MnNi2SeO6 (space group R3) by DFT (r2SCAN) → magnetic moment per atom 0.5 μB per atom
CaLiAs (space group P6̄2m, no. 189) by MS2 → hole conductivity effective mass (directional harmonic mean) 0.315 mₑ
SiO2 (space group C2221), -2% biaxial strain in the (001) plane by BKS (force field) → E_strained − E_unstrained 2.128 meV/atom, average in-plane stress (tensile positive) -1.189 GPa
Pt₄SiGe₃ (space group Pm, no. 6), on the lattice of Ni4SiGe3 by DFT (PBEsol) → mean density of states in a window of roughly ±0.2 eV centred on EF 0.194 states/eV per atom
Sc2GaAl2N5 (space group R3m) by DFT (PBEsol) → crystal density 3.878 g/cm^3, mean NN distance 1.945 Å, unit-cell edge length a 3.236 Å, c-axis length 40.19 Å, mean Sc-site bond distance (CN = 4) 2.054 Å
MoSSe, 2D sheet by Stillinger-Weber (force field) → average two-dimensional elastic modulus E2D 96.67 N/m
Sn₂Cd₆Se₅Te₃ (space group Pm, no. 6) by DFT (LDA) (remark: doubtful: it includes the strain energy of another functional's geometry) → E_f -0.3 eV per atom
Ag₉In₂Sb (space group P2/m, no. 10) by MACE-MPA-0 (machine-learned potential) (remark: without LO-TO splitting) → maximum zone-center phonon frequency (no LO-TO splitting) 128 1/cm